## Y3GaSi3 (Imm2), (100) surface, 9.7 Å film
r²SCAN+SOC results
work function φ: 3.73 eV

## Sr2PtI, film, in (010) orientation,, ca. 9 Å thick, in the ordered crystal's own setting
SOGGA results
work function φ: 2.43 eV

## Nb2Co2In (P4/mbm), (101) surface, 7.0 Å film
BLYP results
work function φ: 3.24 eV

## Zr3Fe2Rh, film, in (110) orientation,, around 9 Å thick, {110} surface in the parent cubic setting
HSE06 results
remark: doubtful
work function φ: 4.00 eV